PBEsol gives CdPb3S4 in Pm-3m (remark: doubtful: the cell and its end members may not have kept one structure) an energy of mixing from PbS and CdS in the Fm-3m structure of 51.44 meV/atom.

LDA gives cubic Cd3PbS4 in Pm-3m (remark: doubtful: it includes the strain energy of another functional's geometry) an energy of mixing from PbS and CdS in the Fm-3m structure of 54.48 meV/atom.

LDA predicts that tetragonal CdPbS2 in P4/mmm (remark: doubtful: it includes the strain energy of another functional's geometry) has an energy of mixing from PbS and CdS in the Fm-3m structure of 75.36 meV/atom.